Calculated properties

| crystal | symmetry | system | method | remark | ⁹¹Zr Fermi contact term A$_{iso}$ [MHz] |
|---|---|---|---|---|---|
| monoclinic ZrO$_{2}$ | P2$_{1}$/c | Cl$_\text{O}$-H$_\text{i}$ complex, charge +1, spin 1/2, on the O site with 3 Zr at a mean 2.09 Å, about C1 symmetry, nucleus: Zr with 7 O at 2.05 to 2.29 Å, 3.17 Å from the atom with the most spin | PBEsol on HSE06 geometries | hardly checked against measurements for such a metal; this charge is never the stable one; much of the isotropic part may be the PAW potential's error; the isotropic part is numerically unsure by about 3 MHz; the orbital term is left out, and may be large; the isotropic part lacks core polarization | 17.9 |